At the r2SCAN on r2SCAN+rVV10 geometries level, a C atom (bonded to 3 C and Ru) of intact adsorbed Ru(EtCp)2 on bare Si0.5Ge0.5(100), with buckled dimers (p(2×2)) (coverage 0.82 per nm²) (remark: one random arrangement of the alloy; partly dissociated, with a bond stretched by over 18%; less sure, as electrons probably drifted into a level that the hole pulls down) shows a Bader charge of C with the core hole (hole charge included) of -1.21 e and a change in adsorbate Bader electron population from the ground state to the core-hole state (overestimates electron transfer) of 0.47.